First-principles data

Calculations on NiAs-type BaO in P63/mmc (-2.4% uniaxial strain along [1-100]) with vdW-DF (remark: doubtful) yield an electron band mass of 0.55 mₑ. Experiment gives unstrained BaO (phase not stated) an electron mass of 0.86 m_e (500 to 700 K, polaron, Hall mobility).
With DFT-PBEsol, we obtain for O8 Si3 Ti1 in R3m (-3% uniaxial strain along [1-100]) (remark: doubtful) an electron band mass of 5.57 mₑ.